α-cristobalite SiO2(101) with 4.9 single silanols per nm², band of the bend of OH bonded to Si (the highest in wavenumber of 3 such; one mode per cell) at the reacting site after the step O-H* + RuCpEt(CO)2 → O-Ru(C5H5)(CO)2* + C2H6, 1.6 nm² cell by rev-vdW-DF2 (remark: such values missed their lab check in r2SCAN+rVV10; the product may have lower forms) → harmonic wavenumber 1085 1/cm